Calculated properties

MACE-MPA-0 (machine-learned potential) run on AuCuGa2O4 in No. 187 (remark: without LO-TO splitting) finished: highest Γ-point phonon frequency = 638 cm^-1